Simulation summary

Q: What does rev-vdW-DF2 on r2SCAN+rVV10 geometries give for the reaction Si-O + H2 → Si-H + H-O of one molecule with one Si-O bond in Si27C18O45H54 model of organosilicate glass (SiCOH) with a methyl-to-silicon ratio of 2:3 (lowest found in a search over such bonds) (remark: barely checked against measurements; the glass is a bond-switching model; probably about 0.2 eV too low, to judge by coupled cluster on molecules)?
A: The transition-state energy (relative to the free gas and the empty glass) is 2.35 eV.

Task: estimate the ωB97M-V//r2SCAN+rVV10 result for the reaction O-H* + Ru(EtCp)2 → O-Ru(EtCp)* + EtCpH (Ru(EtCp)2 = bis(ethylcyclopentadienyl)ruthenium) at a full inhibitor layer of (dimethylamino)dimethyl(3,3,3-trifluoropropyl)silane (bound by SiMe2(C2H4CF3)(NMe2) + H* → SiC5H10F3* + C2H7N; 0.7 per nm²) on SiOCH model surface of methylated a-SiO2 (2.8 Si-CH3/nm², 1.4 OH/nm²) (1.45 nm² cell) (remark: not checked against measurements; an unconfirmed saddle; includes a rearrangement of the surface; one patch of a glass that a learned potential made; the slab may have a lower form).
Answer: transition-state energy (relative to the separated reactants) 2.09 eV, activation barrier (from the adsorbed state) 2.91 eV and shift of the transition-state energy by the inhibitor (inhibited less uninhibited surface, each at its best site) 0.65 eV

Task: estimate the r2SCAN+rVV10 result for the reaction RuO4 → RuO3* + O* at a full inhibitor layer of trimethoxy(propyl)silane (bound by Si(nPr)(OMe)3 → SiC5H13O2* + CH3O*; 1.7 per nm²) on pristine (100) surface of TiN (1.78 nm² cell) (remark: not checked against measurements; an unconfirmed saddle; other bonds change too).
Answer: transition-state energy (relative to the separated reactants) -11.58 eV and shift of the transition-state energy by the inhibitor (inhibited less uninhibited surface, each at its best site) -4.59 eV

Q: What does optB88-vdW//r2SCAN+rVV10 give for the reaction O-H* + MoO2Cl2 → O-MoO2Cl* + HCl at a full inhibitor layer of trimethoxy(propyl)silane (bound by Si(nPr)(OMe)3 + H* → SiC5H13O2* + CH4O; 2.3 per nm²), less one molecule per cell, on hydroxylated monoclinic ZrO2(-111) facet bearing 4.5 bridging OH groups per square nanometer (1.33 nm² cell) (remark: not checked against measurements; an unconfirmed saddle)?
A: The transition-state energy (relative to the separated reactants) is -1.90 eV, the activation barrier (from the adsorbed state) is 0.44 eV and the shift of the transition-state energy by the inhibitor (inhibited less uninhibited surface, each at its best site) is -0.03 eV.

Task: estimate the optB88-vdW//r2SCAN+rVV10 result for the reaction N-H* + Hf(NMe2)4 → N-Hf(NMe2)3* + HNMe2 (Hf(NMe2)4 = tetrakis(dimethylamido)hafnium) at a full inhibitor layer of butyltrihydroxysilane (bound by Si(nBu)(OH)3 + NH2* → SiC4H11O3* + NH3; 3.4 per nm²), less one molecule per cell, on amorphous Si3N4 with 4.3 NH2 and 4.3 NH per nm² (1.16 nm² cell) (remark: not checked against measurements; an unconfirmed saddle; its edge-sharing tetrahedra may be unusually reactive; one patch of a glass that a learned potential made; the reference layer relaxed to a lower form; the slab has a lower form).
Answer: transition-state energy (relative to the separated reactants) 0.00 eV, activation barrier (from the adsorbed state) 1.67 eV and shift of the transition-state energy by the inhibitor (inhibited less uninhibited surface, each at its best site) 0.94 eV

Task: estimate the optB88-vdW//r2SCAN+rVV10 result for the reaction Hf(OtBu)4 → C16H35HfO4* + H* (by C-H scission; Hf(OtBu)4 = tetrakis(tert-butoxo)hafnium) at a full inhibitor layer of bis(dimethylamino)dimethylsilane (bound by SiMe2(NMe2)2 → SiC6H17N2* + ½ H2; 1.9 per nm²), less one molecule per cell, on bare Ru(0001) (1.57 nm² cell) (remark: not checked against measurements).
Answer: transition-state energy (relative to the separated reactants) -0.75 eV, activation barrier (from the adsorbed state) 0.95 eV, shift of the transition-state energy by the inhibitor (inhibited less uninhibited surface, each at its best site) 0.97 eV and reaction energy (from the separated reactants to the adsorbed products) -1.37 eV

Q: What does r2SCAN+rVV10 give for the reaction O-H* + Ru(tmm)(CO)3 → O-Ru(CO)3(tmm·H)* (Ru(tmm)(CO)3 = tricarbonyl(trimethylenemethane)ruthenium) at a full inhibitor layer of aniline (bound by aniline + OH* → C6H6N* + H2O; 4.5 per nm²) on amorphous Al2O3 with 7.2 OH per 100 Å² of surface (1.11 nm² cell) (remark: not checked against measurements; from a constrained structure, not a true saddle; one patch of a glass that a learned potential made; the slab has a lower form)?
A: The transition-state energy (relative to the separated reactants) is 8.01 eV, the activation barrier (from the adsorbed state) is 8.49 eV and the shift of the transition-state energy by the inhibitor (inhibited less uninhibited surface, each at its best site) is 7.54 eV.

Q: What does rev-vdW-DF2//r2SCAN+rVV10 give for the reaction O-[C3H9Si]* + HfCl4 → O-HfCl3* + [C3H9Si]Cl at a full inhibitor layer of (dimethylamino)trimethylsilane (bound by SiMe3(NMe2) + H* → SiC3H9* + C2H7N; 2.5 per nm²) on model ruthenium native oxide, disordered RuO2 on Ru(0001), OH density 3.8 per nm² (1.57 nm² cell) (remark: not checked against measurements; its electronic state is in doubt; one patch of a glass that a learned potential made)?
A: The transition-state energy (relative to the separated reactants) is 2.17 eV, the activation barrier (from the adsorbed state) is 2.52 eV, the reaction energy (from the separated reactants to the adsorbed products) is -0.22 eV and the reaction energy (from the separated reactants to the separated products) is -0.40 eV.

Q: What does rev-vdW-DF2//r2SCAN+rVV10 give for the reaction [C6H5N]H* + Mo(NtBu)2(NMe2)2 → [C6H5N]Mo(NtBu)2(NMe2)* + HNMe2 (Mo(NtBu)2(NMe2)2 = bis(tert-butylimido)bis(dimethylamido)molybdenum) at a full inhibitor layer of aniline (bound by aniline → C6H6N* + ½ H2; 2.6 per nm²) on pristine Mo(110) (1.54 nm² cell) (remark: not checked against measurements; from a constrained structure, not a true saddle)?
A: The transition-state energy (relative to the separated reactants) is 0.97 eV and the activation barrier (from the adsorbed state) is 1.73 eV.

Task: estimate the r2SCAN on r2SCAN+rVV10 geometries result for the reaction Si-O + H2 → Si-H + H-O of one molecule with one Si-O bond in amorphous organosilicate dielectric (SiCOH) with a CH2 bridge fraction of 0.25 (model composition Si32C16O48H32) (mean over 3 typical bonds) (remark: barely checked against measurements; the glass is a bond-switching model; probably about 0.2 eV too low, to judge by coupled cluster on molecules).
Answer: transition-state energy (relative to the free gas and the empty glass) 2.90 eV and activation barrier (from the molecule's lowest state beside the bond) 2.90 eV

Q: What does r2SCAN+rVV10 give for the reaction O-H* + HfCl4 → O-HfCl3* + HCl at a full inhibitor layer of aniline (bound by aniline + OH* → C6H6N* + H2O; 4.2 per nm²), less one molecule per cell, on amorphous HfO2 with 6.7 OH per nm² (1.19 nm² cell) (remark: not checked against measurements; from a constrained structure, not a true saddle; one patch of a glass that a learned potential made; the top may be a constrained point on the way into the layer)?
A: The transition-state energy (relative to the separated reactants) is -0.46 eV and the shift of the transition-state energy by the inhibitor (inhibited less uninhibited surface, each at its best site) is 1.19 eV.

Task: estimate the r2SCAN+rVV10 result for the reaction Si-Si + HCl → Si-Cl + H-Si of one molecule with one Si-Si bond in hydrogenated amorphous silicon carbide (SiC:H) with 42% H (modelled as Si40C44H60) (mean over 3 typical bonds) (remark: barely checked against measurements; the glass is a bond-switching model; probably about 0.2 eV too low, to judge by coupled cluster on molecules; many such bonds gave no path).
Answer: transition-state energy (relative to the free gas and the empty glass) 1.62 eV and activation barrier (from the molecule's lowest state beside the bond) 1.50 eV